Calculated properties

Formula & Symmetry & Case & Functional & Result \\
\hline
orthorhombic Sr$_2$Ni$_3$ & Cmce & (110) slab, t$_{film}$ = 4.5 Å & rev-vdW-DF2 & density of states within about 0.4 eV of the Fermi level 1.646 states/eV per atom \\
trigonal In$_4$Ga$_2$N$_3$As$_3$ & P3m1 & cadmium-on-indium substitution (Cd$_{In}$) (site 4 of 4), 1/16 substitution & vdW-DF3-opt2 & density of states within about 0.4 eV of the Fermi level 0.154 states/eV per atom \\
orthorhombic Sc$_4$AgAl$_3$ & Pmmm & - & BLYP & density of states within about 0.4 eV of the Fermi level 0.714 states/eV per atom \\
monoclinic Ag$_3$Ni$_3$TeO$_8$ & C2/m & neutral vacancy on the silver sublattice (V$_{Ag}$) (site 2 of 2), calculated in a cell of 30 atoms & PBEsol & density of states within about 0.4 eV of the Fermi level 0.328 states/eV per atom; net spin moment of the cell 9 μB; largest spin moment on one atom 1.278 μB \\
orthorhombic Mg$_4$YCu & Cmmm & - & r2SCAN+rVV10 & density of states within about 0.4 eV of the Fermi level 0.498 states/eV per atom \\
hexagonal Pd$_2$Sn$_3$ & P6$_3$/mmc & silver-on-palladium substitution (Ag$_{Pd}$), 1/12 substitution & PBEsol & density of states within about 0.4 eV of the Fermi level 0.356 states/eV per atom \\
tetragonal HfNb$_2$Al$_4$ & I4/mmm & - & LDA & density of states within about 0.4 eV of the Fermi level 0.441 states/eV per atom \\
Nb6Si5 & C2/c & neutral Nb vacancy (5-fold site), 44-atom cell & HSEsol & density of states within about 0.4 eV of the Fermi level 0.406 states/eV per atom \\